## 8-formula-unit CaTiO$_3$ perovskite supercell with 1 Zn substituted for Ti and 2 La for Ca, lowest arrangement found, stress-free, space group P1, pseudocubic axes a ≤ b ≤ c
LDA results
remark: not checked against measurements; the perovskite cell's tilts and polarity may come from its cation order
avg. ∠M–X–M (X = anion linking MX₆ octahedra): 153.7 °
maximum deviation of the cell angles from 90°: 1.0 °

## RbNbO$_3$ crystallized in a perovskite lattice, stress-free, space group Amm2, pseudocubic axes a ≤ b ≤ c
r²SCAN+rVV10 results
remark: not checked against measurements; the perovskite cell is probably only metastable; one mode may be slightly unstable
avg. ∠M–X–M (X = anion linking MX₆ octahedra): 170.2 °
maximum deviation of the cell angles from 90°: 0.3 °

## 8-formula-unit BaZrO$_3$ perovskite supercell with 1 Ca substituted for Ba, stress-free, space group Pm, pseudocubic axes a ≤ b ≤ c
r²SCAN+rVV10 results
remark: not checked against measurements; the perovskite cell's tilts and polarity may come from its cation order
avg. ∠M–X–M (X = anion linking MX₆ octahedra): 169.8 °
maximum deviation of the cell angles from 90°: 0.1 °